Relaxed structures from a DFT study of interstitial H in amorphous In-Ga-Zn oxide (In:Ga:Zn = 2:1:1)

They can include metastable forms and reference structures, such as a clean host or a free molecule. Learned potentials proposed many of the starting structures, and made any amorphous part.

A periodic cell (Ga18In36O99Zn18), relaxed in r2SCAN:
171
Lattice="13.1053 0 0 0 13.1053 0 0 0 13.1053" pbc="T T T"
O 4.942 11.303 0.034
O 2.132 2.102 0.189
O 2.101 5.373 0.327
In 11.123 4.444 0.43
In 2.851 11.015 0.361
Zn 11.979 11.883 0.44
O 12.351 0.862 0.513
O 8.954 4.41 0.465
In 8.525 12.957 0.515
O 6.456 0.456 0.561
Ga 1.082 0.646 0.615
Ga 8.998 9.577 0.814
In 7.795 6.219 0.88
In 5.746 2.375 1.041
In 4.181 5.614 0.956
O 7.652 8.315 1.036
O 1.875 9.334 1.155
In 0.944 6.883 1.3
O 10.303 12.342 1.468
O 4.893 8.723 1.59
O 12.261 5.717 1.78
In 10.908 1.262 2.038
O 8.84 1.477 1.968
O 6.069 5.79 1.951
In 5.433 12.146 2.006
O 12.662 11.264 2.064
O 4.358 1.322 2.243
In 2.586 2.601 2.228
O 10.902 3.381 2.333
Ga 0.49 9.782 2.276
O 1.552 0.391 2.394
O 12.729 8.202 2.355
O 9.926 9.51 2.408
O 3.546 11.241 2.388
O 2.677 6.995 2.519
O 6.998 10.811 2.531
O 6.888 3.099 2.57
In 8.872 3.835 2.623
O 3.804 4.269 2.623
O 9.221 6.152 2.646
O 0.554 2.926 2.731
In 10.795 7.591 2.691
In 6.551 8.793 2.852
In 3.268 9 2.881
In 10.876 11.305 3.227
In 12.52 4.418 3.449
Zn 7.635 1.385 3.503
O 6.26 0.112 3.669
In 5.801 4.475 3.744
Zn 2.278 12.071 3.651
O 11.583 0.483 3.849
Zn 3.03 5.66 3.842
O 1.534 9.979 3.862
In 0.446 1.215 4.073
Ga 4.604 1.221 4.131
Zn 7.576 11.693 4.172
O 2.684 2.091 4.364
O 4.751 9.141 4.38
O 6.933 7.642 4.507
O 7.918 4.561 4.593
O 9.411 11.785 4.622
O 10.265 7.899 4.718
O 4.691 5.803 4.832
O 3.88 12.734 4.81
O 8.879 1.852 4.858
In 8.627 6.528 4.882
O 11.947 10.515 4.946
O 5.433 2.644 4.993
O 1.626 5.061 5.024
O 11.423 5.09 5.001
Zn 10.103 0.435 5.239
Ga 0.356 9.47 5.235
O 1.107 12.679 5.243
O 0.272 7.64 5.343
Zn 4.732 10.924 5.339
Ga 5.042 7.525 5.374
O 0.199 2.718 5.604
Ga 1.993 3.307 5.582
Zn 10.35 9.688 5.687
O 6.593 11.077 5.722
O 3.007 7.689 5.961
In 11.561 6.906 6.193
In 8.182 3.195 6.265
Ga 1.555 6.505 6.286
In 12.033 3.914 6.716
In 2.81 12.941 6.659
O 3.558 10.991 6.846
In 12.846 12.187 6.83
Zn 4.909 2.533 6.876
O 9.565 6.37 6.878
O 0.771 10.247 6.886
O 10.967 0.162 6.994
O 5.702 7.323 7.048
O 2.918 2.9 7.064
O 10.094 3.29 7.154
O 9.315 10.342 7.164
Ga 7.507 10.705 7.189
O 11.251 8.682 7.256
In 2.648 9.219 7.334
O 12.966 5.715 7.351
O 6.9 2.027 7.499
O 1.114 0.43 7.815
O 4.443 0.658 7.806
O 7.474 4.663 7.803
Zn 6.309 0.24 7.898
O 2.467 5.513 7.933
Zn 5.7 5.636 7.861
O 1.105 7.921 8.118
Zn 10.674 1.829 8.2
O 7.745 12.219 8.283
O 4.983 3.917 8.417
Ga 8.946 5.576 8.414
O 7.075 9.536 8.529
In 10.021 12.019 8.513
Zn 5.498 8.466 8.551
In 12.718 9.33 8.64
O 12.374 2.9 8.696
Ga 3.12 3.921 8.679
In 9.602 8.722 8.661
O 12.124 11.412 8.739
Ga 1.164 6.304 8.949
Ga 0.707 1.745 9.047
Zn 6.743 3.225 9.068
O 3.8 9.164 9.066
O 8.433 7.153 9.345
Zn 3.469 0.632 9.528
O 10.008 0.787 9.668
O 2.338 2.425 9.671
O 5.571 6.704 9.719
O 9.679 4.593 9.783
O 11.327 8.276 9.855
O 9.389 10.517 9.921
O 2.534 12.045 9.889
Ga 3.685 10.645 10.104
O 0.339 5.345 10.243
In 7.312 10.825 10.243
In 11.638 4.417 10.328
O 5.302 11.47 10.259
O 0.748 9.791 10.427
O 0.098 0.813 10.505
O 2.382 7.081 10.493
O 3.323 4.648 10.586
In 0.502 11.873 10.592
O 7.632 2.805 10.689
Ga 7.136 7.241 10.664
Ga 8.533 1.216 10.768
Ga 4.099 6.335 10.77
O 7.483 12.847 11.041
O 4.421 1.261 11.102
O 6.707 8.956 11.252
Ga 1.764 8.599 11.367
Zn 8.546 4.381 11.499
In 11.478 1.073 11.617
In 3.292 2.873 11.741
Zn 1.5 5.589 11.7
Zn 10.194 10.666 11.657
O 11.68 11.907 11.682
In 11.619 7.736 11.78
O 3.274 9.667 11.771
In 5.554 12.864 11.831
O 7.567 6.014 11.908
O 11.644 3.141 11.95
O 11.118 5.796 11.979
O 9.524 1.153 12.328
O 4.581 6.941 12.431
O 0.525 7.657 12.421
In 5.275 8.973 12.733
O 1.361 12.209 12.714
O 10.411 9.053 12.765
O 8.518 10.993 12.825
O 4.733 3.715 13.031

A periodic cell (Ga18HIn36O99Zn18, charge +1), relaxed in r2SCAN:
172
Lattice="13.1053 0 0 0 13.1053 0 0 0 13.1053" pbc="T T T"
O 4.899 11.368 0.058
O 2.18 2.066 0.197
O 2.295 5.458 0.306
O 8.978 4.387 0.433
O 10.543 6.847 0.398
In 2.808 11.034 0.435
O 12.377 1.132 0.454
Zn 11.771 11.431 0.455
In 8.594 0.041 0.594
O 6.51 0.52 0.566
Ga 1.039 0.642 0.62
In 11.071 4.803 0.63
In 4.36 5.593 0.883
In 7.997 6.316 0.882
Ga 8.945 9.884 1
In 5.721 2.402 1.084
O 7.815 8.4 1.101
O 1.856 9.322 1.224
In 1.058 6.91 1.31
O 10.371 12.429 1.493
O 4.919 8.716 1.571
O 12.701 5.471 1.727
O 6.203 5.794 1.922
In 5.466 12.152 2.001
In 11.047 1.355 2.057
O 8.951 1.562 2.06
O 12.676 11.212 2.099
In 2.607 2.543 2.237
O 4.381 1.262 2.261
O 1.561 0.323 2.383
O 10.936 3.485 2.398
O 12.702 8.111 2.416
Ga 0.46 9.7 2.382
O 3.578 11.202 2.438
In 10.674 7.697 2.54
O 7.08 10.809 2.451
O 6.906 3.074 2.599
O 3.901 4.206 2.558
O 2.677 7.018 2.625
O 9.89 9.662 2.575
In 8.881 3.817 2.667
O 9.246 6.069 2.747
O 0.584 2.817 2.794
In 6.573 8.79 2.831
In 3.297 8.992 2.898
In 10.954 11.412 3.335
In 12.644 4.396 3.491
Zn 7.656 1.399 3.567
O 6.308 0.09 3.67
Zn 2.313 12.03 3.68
In 5.858 4.485 3.758
Zn 3.1 5.569 3.751
O 11.618 0.491 3.882
O 1.523 9.866 3.949
In 0.509 1.144 4.117
Zn 7.63 11.665 4.124
Ga 4.637 1.181 4.16
O 2.722 2.043 4.378
O 4.791 9.108 4.364
O 6.965 7.626 4.475
O 7.895 4.552 4.66
O 10.348 7.841 4.716
O 9.424 11.866 4.655
O 4.7 5.798 4.83
O 3.917 12.694 4.847
O 8.897 1.917 4.908
In 8.654 6.519 4.873
O 5.452 2.62 5.004
O 1.701 5.019 5.011
O 11.586 5.059 5.089
O 11.981 10.473 5.072
Zn 10.099 0.494 5.254
Ga 0.375 9.362 5.338
O 1.138 12.591 5.256
Ga 5.146 7.516 5.354
Zn 4.743 10.859 5.365
O 0.239 2.674 5.638
Ga 2.026 3.258 5.589
O 0.337 7.506 5.588
O 6.628 10.953 5.614
Zn 10.379 9.563 5.723
O 3.14 7.711 6.106
Ga 1.819 6.465 6.228
In 8.16 3.218 6.336
In 11.532 6.826 6.307
In 11.982 3.788 6.7
In 2.829 12.844 6.695
In 12.839 12.081 6.828
Zn 4.898 2.526 6.879
O 9.506 6.322 6.864
O 3.568 10.901 6.872
O 10.984 0.118 6.977
O 5.801 7.322 7.031
O 0.765 10.168 6.981
O 2.931 2.892 7.083
Ga 7.517 10.672 7.11
O 9.319 10.27 7.16
O 10.06 3.254 7.295
O 11.226 8.587 7.401
O 6.855 2.046 7.541
In 2.59 9.184 7.485
O 1.107 0.344 7.806
O 4.439 0.627 7.809
Zn 6.308 0.243 7.891
O 7.464 4.653 7.884
O 2.089 5.396 7.876
Zn 5.731 5.656 7.868
O 12.303 5.524 7.957
Zn 10.682 1.697 8.171
O 7.757 12.215 8.172
O 0.997 7.881 8.295
O 4.927 3.976 8.398
Ga 8.89 5.644 8.454
Zn 5.46 8.462 8.511
O 6.985 9.593 8.483
In 9.993 11.977 8.462
O 12.396 2.747 8.659
Ga 3.068 3.927 8.679
In 9.574 8.728 8.756
In 12.644 9.3 8.799
O 12.071 11.375 8.756
Ga 0.76 1.648 9.043
Ga 0.82 6.215 8.951
Zn 6.647 3.241 9.102
O 3.792 9.142 9.164
O 8.315 7.217 9.326
Zn 3.521 0.598 9.552
O 10.023 0.732 9.69
O 2.34 2.406 9.671
O 5.533 6.718 9.702
In 11.63 4.39 9.826
O 9.672 4.847 9.934
O 9.298 10.549 9.92
O 2.507 12.043 9.888
O 11.217 8.304 10.116
In 7.211 10.871 10.148
Ga 3.65 10.648 10.172
O 5.238 11.528 10.293
O 3.285 4.659 10.545
O 0.199 5.36 10.461
O 0.708 9.809 10.52
O 0.115 0.836 10.556
O 2.345 7.076 10.57
Ga 8.527 1.24 10.718
O 7.648 2.84 10.657
Ga 7.056 7.285 10.694
In 0.515 11.88 10.668
Ga 4.06 6.371 10.76
O 7.457 12.897 10.931
O 4.462 1.291 11.087
O 6.685 9.024 11.253
Ga 1.72 8.581 11.418
Zn 8.411 4.412 11.532
In 11.492 0.96 11.646
Zn 9.999 10.896 11.632
In 3.305 2.877 11.737
Zn 1.557 5.57 11.728
O 11.665 11.945 11.711
O 3.225 9.687 11.834
O 11.346 3.528 11.908
O 7.564 6.088 11.936
In 5.589 12.906 11.868
H 10.44 3.173 12.005
In 11.516 8.048 12.116
O 9.55 1.331 12.285
O 4.68 6.966 12.38
O 0.452 7.686 12.488
In 5.226 9.024 12.711
O 1.345 12.21 12.727
O 8.433 11.195 12.895
O 4.821 3.711 12.951
O 10.649 9.696 13.039

A periodic cell (Ga18HIn36O99Zn18, charge +1), relaxed in HSE06:
172
Lattice="13.1053 0 0 0 13.1053 0 0 0 13.1053" pbc="T T T"
O 4.891 11.382 0.073
O 2.166 2.095 0.215
O 2.334 5.525 0.299
O 8.979 4.408 0.424
O 10.554 6.857 0.394
O 12.372 1.145 0.458
In 2.82 11.031 0.45
Zn 11.726 11.402 0.484
In 8.603 0.062 0.602
O 6.518 0.511 0.572
Ga 1.035 0.662 0.643
In 11.066 4.824 0.613
In 4.402 5.531 0.827
In 7.991 6.326 0.859
Ga 8.929 9.884 1.004
In 5.706 2.368 1.095
O 7.808 8.398 1.108
O 1.848 9.347 1.232
In 1.055 6.917 1.304
O 10.366 12.451 1.512
O 4.895 8.712 1.564
O 12.726 5.445 1.676
O 6.212 5.77 1.886
In 5.468 12.129 2.006
In 11.046 1.364 2.064
O 8.956 1.583 2.056
O 12.651 11.19 2.116
O 4.358 1.267 2.259
In 2.595 2.55 2.257
O 1.536 0.342 2.406
O 10.921 3.5 2.372
O 12.673 8.109 2.38
Ga 0.45 9.687 2.394
O 3.577 11.204 2.448
O 3.896 4.212 2.53
In 10.654 7.717 2.536
O 7.053 10.785 2.474
O 6.899 3.078 2.574
In 8.864 3.829 2.605
O 9.884 9.67 2.567
O 9.243 6.079 2.724
O 2.549 7.077 2.724
O 0.585 2.829 2.84
In 6.548 8.777 2.817
In 3.281 9 2.902
In 10.947 11.41 3.347
In 12.617 4.41 3.442
O 6.301 0.094 3.641
Zn 7.644 1.422 3.571
In 5.858 4.474 3.742
Zn 3.106 5.583 3.713
Zn 2.304 12.046 3.684
O 11.618 0.514 3.878
O 1.503 9.867 3.955
In 0.499 1.155 4.146
Ga 4.625 1.177 4.15
Zn 7.609 11.659 4.138
O 2.719 2.046 4.381
O 4.782 9.095 4.355
O 6.972 7.631 4.455
O 7.9 4.541 4.631
O 9.414 11.869 4.638
O 10.341 7.821 4.707
O 4.716 5.812 4.778
In 8.647 6.508 4.841
O 8.862 1.881 4.941
O 3.909 12.699 4.851
O 5.435 2.622 4.978
O 1.74 5.009 5.011
O 11.644 5.048 5.083
O 11.964 10.441 5.062
Zn 10.099 0.484 5.257
Ga 5.156 7.511 5.341
Ga 0.366 9.36 5.346
O 1.122 12.602 5.279
Zn 4.731 10.845 5.373
Ga 2.032 3.257 5.596
O 0.339 7.506 5.636
O 6.61 10.986 5.645
O 0.264 2.646 5.697
Zn 10.387 9.533 5.749
O 3.141 7.705 6.137
Ga 1.837 6.449 6.206
In 8.188 3.232 6.325
In 11.524 6.812 6.29
In 11.994 3.778 6.693
In 2.829 12.833 6.692
O 9.514 6.267 6.812
O 3.521 10.886 6.848
Zn 4.901 2.542 6.867
In 12.851 12.083 6.863
O 10.993 0.102 6.978
O 5.796 7.321 7.017
O 0.746 10.158 6.989
O 2.949 2.912 7.086
Ga 7.516 10.668 7.122
O 9.309 10.245 7.175
O 10.087 3.222 7.266
O 11.214 8.545 7.428
O 6.851 2.069 7.506
In 2.563 9.174 7.494
O 1.127 0.33 7.83
Zn 6.329 0.26 7.834
O 4.441 0.608 7.796
O 7.486 4.657 7.873
O 2.077 5.398 7.874
O 12.292 5.508 7.943
Zn 5.756 5.663 7.875
Zn 10.706 1.68 8.174
O 7.767 12.221 8.16
O 4.932 3.991 8.408
Ga 8.907 5.662 8.429
O 0.988 7.901 8.372
Zn 5.442 8.461 8.495
O 6.943 9.619 8.491
In 9.983 11.972 8.45
O 12.402 2.742 8.68
Ga 3.073 3.933 8.684
O 12.031 11.35 8.73
In 9.595 8.747 8.791
In 12.634 9.309 8.816
Ga 0.775 6.202 8.908
Ga 0.764 1.638 9.057
Zn 6.666 3.244 9.08
O 3.783 9.167 9.149
O 8.324 7.237 9.297
Zn 3.542 0.589 9.545
O 10.02 0.714 9.685
O 2.338 2.408 9.675
O 5.546 6.728 9.698
In 11.644 4.381 9.833
O 9.702 4.871 9.899
O 9.275 10.561 9.923
O 2.52 12.043 9.922
In 7.197 10.878 10.143
O 11.213 8.352 10.153
Ga 3.657 10.647 10.184
O 5.24 11.524 10.321
O 0.201 5.374 10.447
O 0.714 9.83 10.534
O 0.101 0.81 10.556
O 7.685 2.84 10.629
O 3.292 4.65 10.561
O 2.394 7.093 10.606
Ga 8.536 1.23 10.714
Ga 7.068 7.302 10.68
In 0.563 11.883 10.739
Ga 4.083 6.361 10.762
O 7.453 12.899 10.937
O 4.446 1.264 11.11
O 6.68 9.029 11.264
Ga 1.725 8.587 11.411
Zn 8.44 4.425 11.5
Zn 9.992 10.894 11.632
In 11.495 0.909 11.66
In 3.301 2.852 11.735
Zn 1.579 5.594 11.71
O 11.683 11.921 11.733
O 3.236 9.687 11.845
O 11.341 3.573 11.915
O 7.613 6.112 11.909
In 5.594 12.9 11.881
H 10.474 3.143 12.02
In 11.528 8.061 12.137
O 9.568 1.323 12.275
O 4.749 6.931 12.37
O 0.455 7.703 12.486
In 5.213 8.995 12.707
O 1.382 12.237 12.759
O 4.831 3.659 12.937
O 8.447 11.22 12.925
O 10.626 9.689 13.039
